Relaxed structures from a DFT study of the reaction PH3(g) → PH2* + H* (dissociative adsorption) at the two atoms of one dimer (bare Si and bare Si) on clean Si(001)-2×1, with one Ge atom in the nearest like top site that isn't bonded to the site

They can include metastable forms and reference structures, such as a clean host or a free molecule. Learned potentials proposed many of the starting structures, and made any amorphous part.

A slab (GeH35PSi111), relaxed in r2SCAN+rVV10 with the first 64 atoms held:
148
Lattice="15.3748 0 0 0 15.3748 0 0 0 25" pbc="T T F"
H 1.922 0.789 6
H 5.766 0.789 6
H 9.609 0.789 6
H 13.453 0.789 6
H 1.922 3.055 6
H 5.766 3.055 6
H 9.609 3.055 6
H 13.453 3.055 6
H 1.922 4.633 6
H 5.766 4.633 6
H 9.609 4.633 6
H 13.453 4.633 6
H 1.922 6.899 6
H 5.766 6.899 6
H 9.609 6.899 6
H 13.453 6.899 6
H 1.922 8.476 6
H 5.766 8.476 6
H 9.609 8.476 6
H 13.453 8.476 6
H 1.922 10.742 6
H 5.766 10.742 6
H 9.609 10.742 6
H 13.453 10.742 6
H 1.922 12.32 6
H 5.766 12.32 6
H 9.609 12.32 6
H 13.453 12.32 6
H 1.922 14.586 6
H 5.766 14.586 6
H 9.609 14.586 6
H 13.453 14.586 6
Si 1.922 1.922 6.968
Si 5.766 1.922 6.968
Si 9.609 1.922 6.968
Si 13.453 1.922 6.968
Si 1.922 5.766 6.968
Si 5.766 5.766 6.968
Si 9.609 5.766 6.968
Si 13.453 5.766 6.968
Si 1.922 9.609 6.968
Si 5.766 9.609 6.968
Si 9.609 9.609 6.968
Si 13.453 9.609 6.968
Si 1.922 13.453 6.968
Si 5.766 13.453 6.968
Si 9.609 13.453 6.968
Si 13.453 13.453 6.968
Si 0 1.922 8.327
Si 3.844 1.922 8.327
Si 7.687 1.922 8.327
Si 11.531 1.922 8.327
Si 0 5.766 8.327
Si 3.844 5.766 8.327
Si 7.687 5.766 8.327
Si 11.531 5.766 8.327
Si 0 9.609 8.327
Si 3.844 9.609 8.327
Si 7.687 9.609 8.327
Si 11.531 9.609 8.327
Si 0 13.453 8.327
Si 3.844 13.453 8.327
Si 7.687 13.453 8.327
Si 11.531 13.453 8.327
Si 3.887 -0.001 9.675
Si 7.645 0.001 9.681
Si 11.566 0 9.691
Si 15.342 0 9.696
Si 3.887 3.841 9.692
Si 7.657 3.839 9.691
Si 11.575 3.845 9.68
Si 15.337 3.844 9.678
Si 3.872 7.688 9.674
Si 7.643 7.687 9.672
Si 11.566 7.687 9.69
Si 15.325 7.688 9.686
Si 3.885 11.534 9.69
Si 7.656 11.535 9.69
Si 11.576 11.53 9.678
Si 15.337 11.53 9.678
Si 1.943 0 10.948
Si 9.597 0.001 10.949
Si 1.919 3.836 10.944
Si 9.621 3.842 10.949
Si 1.917 7.688 10.938
Si 9.591 7.686 10.938
Si 1.919 11.538 10.943
Si 9.623 11.531 10.944
Si 5.761 -0.001 11.132
Si 13.457 3.85 11.132
Si 5.754 7.689 11.113
Si 5.771 11.539 11.149
Si 13.458 11.525 11.131
Si 13.451 -0.001 11.153
Si 5.774 3.836 11.154
Si 13.446 7.689 11.156
Si 1.92 1.918 12.28
Si 9.613 1.921 12.279
Si 1.861 5.763 12.26
Si 9.61 5.763 12.261
Si 1.86 9.612 12.26
Si 9.607 9.61 12.257
Si 1.92 13.456 12.28
Si 9.61 13.452 12.271
Si 13.448 1.933 12.544
Si 5.796 5.782 12.531
Si 5.796 9.598 12.529
Si 13.448 13.44 12.544
Si 5.763 1.906 12.561
Si 13.463 5.76 12.557
Si 13.461 9.618 12.558
Si 5.763 13.464 12.559
Si 3.736 1.798 13.823
Si 7.795 1.779 13.802
Si 0.093 2.028 13.802
Si 11.434 2.043 13.816
Si 0.114 5.748 13.819
Si 11.41 5.672 13.762
Si 3.751 5.765 13.761
Si 7.81 5.93 13.803
Si 7.81 9.483 13.809
Si 0.113 9.626 13.82
Si 3.751 9.612 13.76
Si 11.404 9.7 13.756
Si 0.093 13.344 13.804
Si 11.427 13.342 13.805
Si 3.736 13.576 13.823
Si 7.796 13.557 13.806
Si 0.97 -0.001 14.538
Si 10.556 0.005 14.537
Si 2.776 3.796 14.533
Si 2.678 7.689 14.529
Si 8.672 11.521 14.518
Si 2.773 11.58 14.534
Ge 8.654 3.854 14.602
Si 10.674 7.687 14.76
Si 0.57 3.87 15.229
Si 0.481 7.687 15.175
Si 0.569 11.504 15.232
Si 10.893 11.51 15.229
Si 3.192 0 15.282
Si 10.96 3.872 15.269
Si 8.312 7.701 15.326
Si 8.333 15.36 15.262
H 13.171 7.662 16.692
P 11.759 7.701 16.779
H 11.533 8.831 17.586
H 11.475 6.637 17.653
